r2SCAN+rVV10 shifted to the HSE06 gap run on As2Te2S (R-3m) finished: refractive index at 589 nm (E ⊥ c) = 5.92, refractive index n_c at 589 nm = 6.83
r2SCAN+rVV10 shifted to the HSE06 gap run on FrGdTe4 (P4/nbm) finished: refractive index at 589 nm (E ⊥ c) = 4.33, refractive index n_c at 589 nm = 2.59
r2SCAN+U shifted to the HSE06 gap run on LiBiCoF6 (P-31c) finished: refractive index at 589 nm (E ⊥ c) = 1.65, refractive index n_c at 589 nm = 1.66
r2SCAN+rVV10 shifted to the HSE06 gap run on C7H3N2O6Rb (C2/c) finished: real part of the refractive index at 589 nm with the electric field 29° off the a axis = 1.47, refractive index along the b axis at 589 nm = 1.94, n(589 nm) at 19° from c = 1.95